| Compound | Symmetry | Case | Method | Remark | Result |
|---|---|---|---|---|---|
| Mg2Cd3Se2Te3 | Imm2 | (100) surface, 4.5 Å film | PBEsol | - | electron affinity χ 3.70 eV |
| MnB | Cmcm | Ti substituting for Mn, 1 in 12 | PBEsol | - | mean density of states in a window of roughly ±0.4 eV centred on EF 0.643 states/eV per atom; DOS spin polarization near EF 18.80 %; total spin magnetic moment of the cell 15.97 Bohr magnetons; maximum site-projected spin moment 1.616 Bohr magnetons |
| VWSi4(110) slab | No. 123 | 9.0 Å thick film | r2SCAN | - | mean density of states in a window of roughly ±0.2 eV centred on EF 0.682 states/eV per atom |
| ZrRuFeSn(110) slab | No. 216 | 6.7 Å thick film | PBEsol | doubtful | workfunction 4.32 eV |
| Co9B2CSn3 | No. 164 | - | PET-OMat-S (machine-learned potential) | - | mean atomic volume 11.5 A^3/atom |
| Rb2PBr5(100) slab | No. 107 | 15.4 Å thick film | HSE06 | - | theoretical band gap 3.29 eV |
| Cd2OS | Cmc21 | (110) surface, 10.5 Å film | PBEsol | doubtful: the cells may differ in a second way, such as a distortion that only some of them made, so their differences needn't come from the stated change | VBM depth below vacuum 5.72 eV |
| 1T-titanium(IV) sulfide | - | Se atom occupying a S lattice site (Se_S), 1/18 substitution | LDA | - | ΔE_sub 0.57 eV |
| Cu2ZrF8 | No. 97 | - | PBEsol | without LO-TO splitting | ω_max(Γ) 578 cm^-1 |
| Co4Ga3Ge | No. 123 | Fe atom occupying a Co lattice site (Fe_Co) (8-fold site), 1/16 substitution | r2SCAN | doubtful: the average over energy may be far from the value at the Fermi level itself, and can even change the other way | DOS spin polarization near EF 6.85 % |
| PdCuZnAl | No. 99 | - | PBEsol | - | mean density of states in a window of roughly ±0.2 eV centred on EF 0.284 states/eV per atom; Fermi velocity averaged over the Fermi surface 10.30 10⁵ m/s; G_VRH 43.87 GPa; Young's modulus (Voigt–Reuss–Hill average) 119.8 GPa; elastic stiffness constant C11 160.8 GPa; elastic stiffness constant C12 143.8 GPa |
| magnesium aluminum oxide spinel | No. 227 | Zn atom occupying a Mg lattice site (Zn_Mg), 1/8 substitution | HSE06 | - | ΔE_sub 2.38 eV |